Simulation summary

With r2SCAN+rVV10, we obtain for initially bare Si(111)-(2×2) adatom–rest-atom surface after adsorption of 2.0 HF per nm² (1.53 nm² cell) (remark: a rebuilt layer, which a real surface needn't reach; from a provisional projection) an initial-state average ICOHP of the back bonds to Si left unbroken, for surface Si that gains 1 added F neighbors of -4.07 eV and a back-bond strength as mean ICOHP after modification, intact Si–Si bonds of surface Si bonded to 1 added F of -4.17 eV.
Calculations on C54-TiSi₂(001), restructured from the clean surface, after adsorbing 23.0 O per nm² (1.57 nm² cell) with r2SCAN+rVV10 (remark: a rebuilt layer, which a real surface needn't reach; from a provisional projection) yield an initial mean ICOHP of the Ti–Si back bonds that survive modification, for surface Ti that ends up lifted and bonded to 4 added O of -1.65 eV and an ICOHP_avg of retained Ti–Si back bonds following the modification step (lifted surface Ti coordinated by 4 introduced O) of -0.47 eV.